Simulation summary

1. interstitial H in a-InGaZnO4 at a reduced density of 5.53 g/cm³, N = 168 atoms, sample 5: r2SCAN meta-GGA (remark: a learned potential made the glass; not checked against measurements) average site energy over all O sites, referenced to the lowest-energy configuration found, q = +1 1.07 eV, standard deviation of the energy distribution over all O sites, +1 charge state 0.41 eV